Computed values

HSE run on CdS₂Se₂Zn₃ (space group Amm2) finished: mean electron mass = 0.16 m_e
N12 run on AuInSn (space group F4̄3m) (remark: without LO-TO splitting) finished: top optical phonon = 115 cm-1
PET-MAD-S 1.6 (machine-learned potential) run on GeMo₂Si₇W₂ (space group I4mm) finished: volume = 14 Å³/atom
DD-r2SCANH run on AlB4P4Sb (space group I-4) finished: computed smallest direct gap = 2.448 eV
GGA-PBEsol run on Cs2LiAlCl6 (space group Fm-3m), at 1.5 GPa (remark: without LO-TO splitting) finished: top optical phonon = 350 cm-1
GGA-PBEsol run on Ga₂MgO₆Zn₂ (space group R3m) finished: hole mass (harmonic mean over directions) = 1.337 m_e, shear modulus (Hill average) = 49.10 GPa, Young's modulus (Hill average) = 133.8 GPa, elastic constant C11 = 233.8 GPa, elastic constant C12 = 153.9 GPa
HSE12 run on Ga₃MgSr (space group I4̄m2), keeping the SrMgAl₃ lattice finished: computed band gap = 0.0 eV
r²SCAN run on N₃NbTiV (space group Cm) finished: density = 6.655 g/cm³, mean distance to the nearest neighbour = 2.098 Å, lattice constant a = 7.385 Å, lattice constant b = 2.869 Å, lattice constant c = 5.659 Å, β of the conventional cell = 103.4 °
HSE12s run on Ni₂Si₂Zr (space group I4/mmm), ε_biax = -2.25% in the (110) plane, all other strains zero finished: lowest optical phonon at the zone centre (negative if imaginary) = 186.6 cm⁻¹
r²SCAN run on Cd₃Se₄Sn (space group I4̄2m) finished: hole mass (harmonic mean over directions) = 0.770 m_e
optB86b-vdW+SOC run on Ba₂FeO₆Zr (space group Fm3̄m) finished: density of states within about 0.2 eV of the Fermi level = 0.452 states/eV per atom, largest spin moment on one atom = 1.686 μB, largest orbital moment on one atom, in size = 0.072 μB
r²SCAN run on AsMnOSc (space group P4/nmm), ε_biax = +1% in the (001) plane, all other strains zero finished: net moment = 1.0 μB/atom
SevenNet-l3i5 (machine-learned potential) run on Mn2CoGa (space group F-43m), +1.6% biaxial strain in the (111) plane (remark: without LO-TO splitting) finished: top optical phonon = 223 cm-1
DD-PBE0 run on Cl₄GaSeTa (space group C2) finished: computed band gap = 3.0 eV
PET-OMAD-S (machine-learned potential) run on SSe₂Y₂ (space group Immm) finished: lowest optical phonon at the zone centre (negative if imaginary) = 90.52 cm⁻¹
HSE run on GaIn₄P₅ (space group I4̄), -3% [100] uniaxial strain finished: computed band gap = 1.5 eV; vs lab value: unstrained Ga0.2In0.8P (alloy, F-43m): band gap 1.54 eV (single crystal, 300 K, direct, absorption)